Simulation summary

S on O's site next to a vacancy of O in α-quartz SiO2 in P3221 (net spin 1 μB at charge +1 and 0 μB at charge 0, in a metastable form at charge 0) was studied in DD-r2SCAN (remark: one charge is never the lowest (negative U); such values missed their lab check), where its emission FWHM at 0 K for electron capture in charge state +1 equals 0.69 eV and its photoluminescence linewidth at 0 K for recombination of a valence-band hole with the defect in charge state 0 equals 0.68 eV. a Si dangling bond (backed by one Ge, one O and one Si) near the interface of HfO2/SiO2 on Si0.75Ge0.25(001) strained to Si (0.6 Å into the Si0.75Ge0.25 from interface 1, the upper (001) face of Si0.75Ge0.25 against SiO2, total charge 0, reaction: Si-H + HCl → Si-Cl + H2) was studied in r2SCAN meta-GGA (remark: one path at one site in one model; an end point may not be fully relaxed; not checked against measurements), where its activation energy of the forward reaction equals 2.62 eV, its backward barrier equals 2.16 eV and its ΔE_rxn equals 0.46 eV. An O atom (neighbours Ga at 1.85 Å (which has 4 O), Ga at 1.86 Å (4 O), Ga at 1.88 Å (4 O)) in amorphous Ga2O3 (a-Ga2O3) (quenched sample no. 2, free of defects, convolved with a 1 eV broadening function, energies calibrated on the observed peak of ZnO) was studied in LAK with a full core hole on r2SCAN geometries (remark: such values missed their lab check; a learned potential made the glass), where its O K-edge XANES onset energy at σ = 0.25 Mb equals 533.16 eV, its intensity-weighted mean energy of the O K-edge absorption (528–548 eV) equals 539.11 eV, its X-ray absorption peak energy Ep (O K edge, 1st of 3 peaks) equals 534.5 eV, its O K-edge absorption peak energy (2nd of 3 peaks) equals 537.3 eV and its O K-edge absorption peak energy (3rd of 3 peaks) equals 539.9 eV. Within r2SCAN meta-GGA, an extra Bi atom in organosilicate glass (SiCOH) with two methyl groups to three Si (charge 0, mean over cells) (remark: the glass is a bond-switching model) is found to have a Bader charge of Bi at the highest-energy point of the migration path of 0.17 e, a total magnetization at the diffusion saddle point of 2 μB, a distance from Bi to its nearest atom at the transition state of migration of 2.48 Å and an E_strain of the glass (transition state of migration) of 0.92 eV. The reaction Ge2H6(g) → GeH3* + GeH3* (dissociative adsorption) at the two atoms of one dimer (bare Ge and bare Ge) on otherwise H-passivated Si(001)-2×1 surface (cell cross-section 2.36 nm² parallel to the surface) was studied in transition-state theory on ωB97M-V//r2SCAN+rVV10 (remark: r2SCAN+rVV10 missed its lab check on barriers), where its decadic logarithm of the rate per available site in 1/s, from the gas phase over the barrier, at 1 Torr and 400 °C equals 0.8, its decadic logarithm of the rate per available site in 1/s, from the gas phase over the barrier, at 1 Torr and 600 °C equals 1.0, its decadic logarithm of the rate per available site in 1/s, from the gas phase over the barrier, at 1 Torr and 800 °C equals 1.1, its decadic logarithm of the rate per available site in 1/s, from the gas phase over the barrier, at 1 Torr and 1000 °C equals 1.2, its log k (base 10, s⁻¹) referenced to the adsorbed state, T = 400 °C equals 7.7 and its log k (base 10, s⁻¹) referenced to the adsorbed state, T = 600 °C equals 8.6. Fe incorporated on the Zr sublattice in monoclinic zirconium oxide (global-minimum configuration found for each charge state) was studied in DD-r2SCAN (remark: the spin is unsure; the supercell may bias an open shell's anisotropy; not checked against measurements), where its strain derivative of the formation energy in charge state 0 under tensile biaxial strain in the (001) plane equals 124 meV/% and its strain derivative of the defect formation energy under uniaxial tension along [100], charge state 0 equals 14 meV/%. Sn-substituted perovskite CaTiO3 (2 Sn on Ti sites per 8 formula units) (single quasirandom supercell, lattice fixed at its zero-stress parameters, P21 symmetry, a ≤ b ≤ c in pseudocubic notation, single-domain state at 0 K) was studied in GGA-PBEsol (remark: the same calculation in r2SCAN+rVV10 missed its lab check; a very soft mode makes the permittivity uncertain along one axis; functionals disagree over twofold along one direction; r2SCAN+rVV10 overestimates undoped CaTiO3's permittivity), where its minimum principal static relative permittivity equals 104, its median eigenvalue of the static permittivity tensor εs equals 109 and its largest principal component of the total (electronic + ionic) static dielectric tensor equals 1210. Within PBEsol ΔSCF on r2SCAN+rVV10 geometries, a surface N atom (bonded to 3 Si, and to Zr of the adsorbate; 1.5 Å below the adsorbate-free surface's top heavy atom) beside intact adsorbed ZrCl4 on a-Si3N4 with 4.3 NH2/nm² and 4.3 NH/nm² (adsorbed at an areal density of 0.86/nm²) (remark: its lab check passed, but had no case like this; one small patch, and a learned potential made the glass; the surface is metastable, as it has a lower form) is found to have an EB(N 1s) (adsorbate-free surface E_vac = 0, calibrated to one experimental line) of 402.06 eV and a ΔBE(N 1s) vs. the substrate peak of 0.90 eV.